Simulation summary

Ga2VO4 (Imma, No. 74) / DFT (r2SCAN) / highest spin moment of any atom: 2.230 Bohr magnetons
Pt2HfS2Se4 (C2/m, No. 12), two-dimensional crystal, 1 layer thick / r2SCAN+D3(BJ) / IP: 5.81 eV
Zn2Cd6S2AsSe5 (Pm, No. 6), closely spaced impurity pair / r2SCAN+D4 (remark: doubtful: it includes the strain energy of another functional's geometry) / pair binding energy (negative = bound): -0.292 eV
NaLi2AcP2 (P-3m1), Sr substituting for Ac, 25% Sr / hybrid DFT (HSE06) (remark: doubtful: differences from other cells or methods may come from unequal k-meshes, smearings or other settings) / calculated largest eigenvalue gap in the neighborhood of the Fermi level: 1.512 eV